Computed values

## SiHCl$_{3}$/C54-TiSi$_{2}$(111) (Si termination, C$_{6}$H$_{6}$ precoverage 1.7 nm⁻²), periodic surface cell of 1.82 square nanometres
RPBE//rev-vdW-DF2 results
remark: the same calculation in rev-vdW-DF2 missed its lab check on clean surfaces; an adsorbed state may be short-lived
E$_{ads}$ (negative if bound): 0.19 eV

## C$_{2}$H$_{4}$ adsorption on GaN(0001) covered by NH$_{2}$ on 0.75 and NH$_{3}$ on 0.25 of the top Ga atoms, associative (non-dissociative) adsorption at 0.95 nm⁻²
RPBE-D3//r²SCAN+rVV10 results
remark: not checked against measurements; the slab has an unscreened polarization field
adsorption energy E$_{ads}$ (negative = exothermic): -0.22 eV

## MoCl5 adsorbed on a free monolayer of MoS2, with one top S in 16 missing, coverage 0.72 per nm², intact
r²SCAN+rVV10 results
remark: not checked against measurements; the gap nearly closes, so it's sensitive to the cell and method; at best metastable, as a reacted form is lower in r2SCAN+rVV10
adsorption energy E$_{ads}$ (negative = exothermic): -0.59 eV

## NH2 adsorbed on bare Ag(111), coverage 0.87 per nm², intact
rev-vdW-DF2 results
remark: the same calculation in r2SCAN+rVV10 missed its lab check
adsorption energy E$_{ads}$ (negative = exothermic): -1.94 eV

## CO adsorbed on Al-terminated D023-ZrAl3(110)
RPBE//rev-vdW-DF2 results
remark: the same calculation in rev-vdW-DF2 missed its lab check
E$_{ads}$ (negative if bound): -0.66 eV
E$_{f}$ [CH$_{4}$(g)/H$_{2}$O(g)/H$_{2}$(g) reference]: 2.06 eV

## WOF4 adsorbed on Si-terminated tetragonal WSi2(112) precovered with 12.9 O per nm², 1.24 nm² cell
rev-vdW-DF2 results
remark: this method missed its lab check on clean surfaces; the surface itself rearranges; it may split as it lands; may include a further rebuilding of the surface
E$_{ads}$ (negative if bound): -0.54 eV
ΔE$_{ads}$ relative to the clean surface (positive = weaker adsorption): 0.02 eV

## adsorbed Si$_{2}$H$_{6}$ on the mixed Ru/Si-terminated (110) surface of CsCl-type RuSi with a precoverage of 14.4 Si atoms per nm², periodic surface cell of 0.97 square nanometres
rev-vdW-DF2 results
remark: this method missed its lab check on clean surfaces
E$_{ads}$ (negative if bound): -0.37 eV

## SiH3Cl adsorbed on Si-terminated Mo3Si(110) precovered with 17.0 O per nm², 1.35 nm² cell
r²SCAN+rVV10//rev-vdW-DF2 results
remark: the same calculation in rev-vdW-DF2 missed its lab check on clean surfaces; the surface itself rearranges; the layer rearranges into a lower form than its reference; it may split as it lands; the search may have missed a lower arrangement of the layer; may include a further rebuilding of the surface
E$_{ads}$ (negative if bound): -0.38 eV

## CoCl$_{2}$/CoAl(110) adsorption system (Al/Co-terminated, 3.3 CH$_{3}$CH(CH$_{2}$)CH$_{3}$/nm² preadsorbed), periodic surface cell of 0.91 square nanometres
rev-vdW-DF2 results
remark: this method missed its lab check on clean surfaces
E$_{ads}$ (negative if bound): -3.01 eV

## CoCp2 adsorbed on AlN(0001), with NH2 on three in four of the top Al atoms and NH3 on the rest, coverage 1.00 per nm², intact
r²SCAN+rVV10 results
remark: not checked against measurements; the slab has an unscreened polarization field
adsorption energy E$_{ads}$ (negative = exothermic): -0.51 eV

## Mo(CO)6/CO-covered tetragonal MoSi2(112) (Si-terminated, 8.5 CO/nm²), 1.65 nm² cell
r²SCAN+rVV10//rev-vdW-DF2 results
remark: the same calculation in rev-vdW-DF2 missed its lab check on clean surfaces; the surface itself rearranges; the layer rearranges into a lower form than its reference; an adsorbed state may be short-lived; may include a further rebuilding of the surface; the layer is metastable
E$_{ads}$ (negative if bound): -0.25 eV
ΔE$_{ads}$ relative to the clean surface (positive = weaker adsorption): 0.38 eV

## CF$_{2}$ adsorbed on the hydroxylated (0001) surface of α-Al$_{2}$O$_{3}$ carrying 5.1 terminal and 5.1 bridging OH per nm², associative (non-dissociative) adsorption at 0.73 nm⁻²
RPBE-D3//r²SCAN+rVV10 results
remark: not checked against measurements; at best metastable, as a reacted form is lower in r2SCAN+rVV10; a bond of the surface opens
adsorption energy E$_{ads}$ (negative = exothermic): -0.73 eV